1. HCOOH* dissociation to CHOH* + O* on O/Ru(10-15) with an initial coverage of 8.9 O atoms/nm², A = 1.35 nm²: rev-vdW-DF2 (remark: the barrier may be too high, as the path starts above the reactants' lowest state; the layer rearranges into a higher form than its reference, and a lower one may exist; the search may have missed a lower arrangement of the layer) d(O–C) at the transition state for the bond being cleaved 1.98 Å, magnitude of the imaginary frequency at the transition state in the rigid-slab approximation 322 cm⁻¹, q_Bader(ads) at the TS -0.49 e, ZPE correction to the forward barrier -0.06 eV